| formula | symmetry | case | method | remark | result |
|---|---|---|---|---|---|
| Ruddlesden-Popper Ba3Zr2O7 | - | (001) film at +2% biaxial strain, space group Cmcm, the ideal Ruddlesden-Popper cell's axes a ≤ b | PBEsol on r2SCAN+rVV10 geometries | not checked against measurements | site-averaged aa component of the O Born effective charge tensor -2.78 e; site-averaged b-axis Born effective charge of oxygen -2.78 e; Born effective charge along c averaged over all O ions -2.89 e |
| monoclinic HfO2 | P21/c | interstitial F atom paired with Al on the Hf site, charge -2, on the O site with 3 Hf at 2.04 to 2.14 Å, atom: Al with 5 O at 1.83 to 2.13 Å, part of the defect | r2SCAN ΔSCF | such values missed their lab check, which had only other elements | ΔEB(Al 2p) relative to Al_Hf (q = -1) -0.18 eV; initial-state Al 2p binding-energy shift with respect to the Al_Hf defect with charge -1 -0.23 eV; core-hole screening contribution to the Al 2p binding-energy shift with respect to substitutional Al_Hf with charge -1 0.05 eV |
| clean (111) surface of copper | - | F atom (bonded to C; one of 3 alike) of intact adsorbed CF3COOH, surface coverage 1.14 nm⁻² | r2SCAN+rVV10 | - | interatomic distance between bonded F and C atoms 1.34 angstrom; height above the topmost non-hydrogen atom of the adsorbate-free surface 5.1 angstrom |
| pristine NiAl(110) | - | Cl atom (bonded to Al and 2 Ni of the surface) of reacted PCl3 (split into P (on Al and Ni) and 3 × Cl (on Al and Ni)), surface coverage 1.08 nm⁻² | RPBE ΔSCF on r2SCAN+rVV10 geometries | its lab check passed, but had no case like this; other products may be lower | Fermi-referenced Cl 2p3/2 XPS binding energy calibrated to a single measured peak 198.97 eV |
| amorphous mixed oxide of indium, gallium and zinc in the atomic proportions 1:3:2 | - | O atom (bonded to 2 Ga and 1 Zn at 1.82 to 2.00 Å) (the lower in coupling of 2 such), defect-free, melt-quenched sample 1 | LAK on r2SCAN geometries | such values missed their lab check; a learned potential made the glass | ¹⁷O NMR quadrupolar coupling parameter C_Q 4.07 MHz |
| amorphous Si3N4 with 4.3 NH2 and 4.3 NH per nm² | - | reaction N-H* + HfI4 → N-HfI3* + HI at a full inhibitor layer of butanal (bound by butanal → C4H8O*; 0.9 per nm²), 1.16 nm² cell, gas at 10 Pa | transition-state theory on r2SCAN+rVV10 | not checked against measurements; its edge-sharing tetrahedra may be unusually reactive; one patch of a glass that a learned potential made; other bonds change too; the slab has a lower form; with estimated vibrations | decadic logarithm of the reverse reaction rate constant, k in s⁻¹, at 250 °C 7.4; −kB d ln k_des/d(1/T) of the gaseous product at 250 °C 0.74 eV; log10 of the prefactor of desorption of the gaseous product in s⁻¹ at 250 °C 15.8; log10 of the rate coefficient for desorption of the gaseous product in s⁻¹ at 250 °C 8.8 |
| ordinary oxygen site in the vicinity of the interface of amorphous HfO2 on amorphous InGaZnO4 | - | 4.1 Å into the amorphous InGaZnO4 from interface 2, total charge +1, reaction: O-H → H on another O, sought towards the channel's middle | r2SCAN + transition-state theory with a kT/h prefactor | one path at one site in one model; not checked against measurements | decadic logarithm of the forward rate constant in 1/s, corrected for zero-point energy, at 125 °C 4.6; decadic logarithm of the forward rate constant in 1/s, corrected for zero-point energy, at 400 °C 8.2 |
| single gas-phase pair of neutral H and Bi atoms | - | lowest-energy electronic solution found, classical scattering integral over the repulsive part of the pair potential, H impact on Bi at rest, energy as E_lab | scalar-relativistic r2SCAN | not checked against measurements | Sn at 100 eV 1.28 eV Å²; Sn at 301 eV 1.87 eV Å²; Sn at 1005 eV 2.40 eV Å²; Sn at 3014 eV 2.61 eV Å² |